When F_O–Y_Hf in monoclinic hafnium oxide (P21/c) (charge +1, spin 1/2, on the O site with 3 Hf at a mean 2.08 Å, about C1 symmetry, nucleus: Hf with 7 O at 2.04 to 2.25 Å, 3.49 Å from the atom with the most spin) is calculated with HSE06, the integrated spin magnetization in the atom's Voronoi volume is -0.003 electrons and the integrated d spin density inside the atomic PAW sphere is -0.003 electrons. We ran r2SCAN on HSE06 geometries on Cl on C's site next to vanadium (V, which isn't a vacancy) on Si's site in 4H-SiC (P63mc) (4H polytype, charge -1, spin 3/2, on the hexagonal site of C and the hexagonal site of Si, about Cs symmetry, nucleus: Cl with 2 Si at 2.19 to 2.20 Å and 1 V at 2.34 Å, part of the defect, 2.34 Å from the atom with the most spin) and found that its integrated spin magnetization in the atom's Voronoi volume is 0.105 electrons. We ran r2SCAN on HSE06 geometries on interstitial Mg in diamond cubic Si (Fd-3m) (charge +1, spin 1/2, about Td symmetry, nucleus: Si with 4 Si at 2.35 to 2.36 Å, 7.09 Å from the atom with the most spin, mean of 12 alike) (remark: probably depends on the cell's size; sensitive to the k-mesh) and found that its integrated spin magnetization in the atom's Voronoi volume is 0.005 electrons. We ran HSE06 on W_Hf–v_Hf in HZO (Pc) (polar orthorhombic phase, Hf and Zr in alternate (001) planes, charge -1, spin 1/2, about C1 symmetry, nucleus: Hf with 7 O at 2.02 to 2.26 Å, 2.12 Å from the atom with the most spin) (remark: this charge is never the stable one) and found that its integrated spin magnetization in the atom's Voronoi volume is -0.012 electrons, its l = 0 projected spin population in the atom's PAW sphere is -0.001 electrons and its integrated d spin density inside the atomic PAW sphere is -0.012 electrons.